DFT results

Formula; Space group; Case; Theory; Result
MgTiCu4In2; #123; neutral In on the Cu site, 32-atom simulation cell; r2SCAN meta-GGA; DOS near EF (about ±0.4 eV) 0.324 states/eV per atom
TaW4S9Te; R3m; neutral S vacancy (site 6 of 9), 45-atom cell; r²SCAN+rVV10; "average outward displacement of the defect's nearest neighbors 0.182 Å; maximum change in position of a host atom 0.440 Å"